H2 adsorbed on amorphous Ta2O5 with 4.7 OH per nm², carrying the product of O-H* + Ru(dmbd)(CO)3 → O-Ru(CO)3(dmbd·H)* (slab cell with a surface area of 1.27 nm²) was studied in ωB97M-V//r²SCAN+rVV10 (remark: not checked against measurements; one patch of a glass that a learned potential made; the precursor's own reaction is doubtful; the slab has a lower form), where its molecular adsorption energy (negative if bound) equals -0.14 eV.